DFT results

Calculations on an O atom (bonded to 3 Ga; 3.03 Å from the defect) at an O vacancy (charge 0; the missing O was bonded to 3 In; nearest metals In at 1.7 Å, In at 2.1 Å, In at 2.4 Å, Ga at 2.9 Å and Ga at 3.5 Å) in a-InGaZnO₄ model prepared by cooling at 3 K/ps with LAK on r2SCAN geometries (remark: such values missed their lab check; a learned potential made the glass) yield a ¹⁷O quadrupole coupling C_Q (eQV_zz/h) of 4.87 MHz.